DFT results

Calculations on a surface O atom (bonded to Si, and to Al of the adsorbate; 0.2 Å below the adsorbate-free surface's top heavy atom) beside reacted AlMe2(OiPr) (split into C4H10AlO (on O) and CH3 (on Si)) on a-SiO2 (4.1 OH/nm²) (coverage 0.69 per nm²) with HSE06 ΔSCF on r2SCAN+rVV10 geometries (remark: its lab check passed, but had no case like this; one small patch, and a learned potential made the glass; the surface is metastable, as it has a lower form; other products may be lower) yield a core-level O 1s binding energy (from the vacuum level of the adsorbate-free surface, calibrated to one measured line) of 537.51 eV and a core-level O 1s binding-energy shift (relative to the substrate's own line) of -0.66 eV.